InGaZnO₄ (amorphous, quench rate = 270 K/ps), O atom (bonded to 1 In and 2 Ga; 3.56 Å from the defect) at interstitial H (charge +1; as a hydroxyl; nearest metals Zn at 2.6 Å, Zn at 2.6 Å, Zn at 2.7 Å, In at 2.9 Å and Ga at 3.1 Å); r²SCAN (remark: such values missed their lab check; a learned potential made the glass); ¹⁷O NMR quadrupolar coupling parameter C_Q: 5.38 MHz; EFG asymmetry parameter η: 0.67
amorphous oxide with a metal composition of In:Ga:Zn = 5:1:3, O atom (bonded to 3 In and 1 Zn; 3.83 Å from the defect) at interstitial H (charge -1; as H on metal; nearest metals Zn at 1.7 Å, In at 1.8 Å, Zn at 2.6 Å, Zn at 3.1 Å and Ga at 3.2 Å); LAK on r2SCAN geometries (remark: such values missed their lab check; a learned potential made the glass; usually not the lowest form at this charge); ¹⁷O NMR quadrupolar coupling parameter C_Q: -2.08 MHz
amorphous In-Ga-Zn oxide (In:Ga:Zn = 1:3:2), O atom (bonded to 3 Ga and 1 Zn; 3.05 Å from the defect) at an O vacancy (charge +2; the missing O was bonded to 2 In, 1 Ga and 1 Zn; nearest metals In at 2.1 Å, Ga at 2.2 Å, Zn at 2.5 Å, Zn at 3.6 Å and In at 3.6 Å); r²SCAN (remark: such values missed their lab check; a learned potential made the glass); ¹⁷O NMR quadrupolar coupling parameter C_Q: -3.82 MHz; EFG asymmetry parameter η: 0.50
amorphous oxide of In and Ga in the atomic ratio 1:1, O atom (bonded to 2 In and 1 Ga; 2.93 Å from the defect) at an O vacancy holding two H (charge 0; as two H on metals; the missing O was bonded to 1 In and 2 Ga; nearest metals Ga at 1.9 Å, Ga at 2.0 Å, In at 2.2 Å, In at 3.5 Å and Ga at 3.7 Å); LAK on r2SCAN geometries (remark: such values missed their lab check; a learned potential made the glass); ¹⁷O NMR quadrupolar coupling parameter C_Q: 4.90 MHz
amorphous oxide of Ga and Zn in the atomic ratio 1:5, O atom (bonded to 1 Ga and 3 Zn at 1.86 to 2.22 Å), defect-free, quenched sample 2; r²SCAN (remark: such values missed their lab check; a learned potential made the glass); ¹⁷O NMR quadrupolar coupling parameter C_Q: 3.48 MHz; EFG asymmetry parameter η: 0.71
amorphous oxide with a metal composition of In:Ga:Zn = 2:2:1, O atom (bonded to 1 In and 2 Ga; 3.35 Å from the defect) at interstitial H (charge +1; as a hydroxyl; nearest metals Ga at 2.3 Å, Zn at 2.6 Å, Ga at 2.9 Å, In at 3.1 Å and Ga at 3.2 Å); r²SCAN (remark: such values missed their lab check; a learned potential made the glass; includes a lasting rearrangement of the glass); ¹⁷O NMR quadrupolar coupling parameter C_Q: 5.92 MHz; EFG asymmetry parameter η: 0.59
amorphous oxide with a metal composition of In:Ga:Zn = 1:3:6, O atom (bonded to 4 Zn; 2.98 Å from the defect) at an O vacancy (charge 0; the missing O was bonded to 1 In, 2 Ga and 1 Zn; nearest metals Ga at 1.7 Å, Ga at 1.7 Å, Zn at 1.8 Å, In at 2.7 Å and Ga at 3.2 Å); r²SCAN (remark: such values missed their lab check; a learned potential made the glass); ¹⁷O NMR quadrupolar coupling parameter C_Q: 1.81 MHz; EFG asymmetry parameter η: 0.63
amorphous oxide with a metal composition of In:Ga:Zn = 1:1:2, O atom (bonded to 1 Ga and 2 Zn; 2.60 Å from the defect) at an O vacancy holding two H (charge 0; as two H on metals; the missing O was bonded to 2 In and 2 Zn; nearest metals Zn at 1.8 Å, In at 2.2 Å, In at 2.4 Å, Zn at 3.0 Å and Ga at 3.4 Å); LAK on r2SCAN geometries (remark: such values missed their lab check; a learned potential made the glass; the sign means little, as η is near 1); ¹⁷O NMR quadrupolar coupling parameter C_Q: -3.29 MHz
amorphous oxide with a metal composition of In:Ga:Zn = 2:1:1, O atom (bonded to 2 In and 1 Ga; 2.99 Å from the defect) at an O vacancy holding two H (charge 0; as two H on metals; the missing O was bonded to 2 Ga and 1 Zn; nearest metals Ga at 1.9 Å, Zn at 1.9 Å, Ga at 2.2 Å, Ga at 2.8 Å and In at 3.6 Å); r²SCAN (remark: such values missed their lab check; a learned potential made the glass; includes a lasting rearrangement of the glass); ¹⁷O NMR quadrupolar coupling parameter C_Q: 4.86 MHz; EFG asymmetry parameter η: 0.63
In₂O₃ in the amorphous state, O atom (bonded to 3 In at 2.09 to 2.15 Å) (the lower in coupling of 2 such), defect-free, quenched sample 2; LAK on r2SCAN geometries (remark: such values missed their lab check; a learned potential made the glass); ¹⁷O NMR quadrupolar coupling parameter C_Q: 3.51 MHz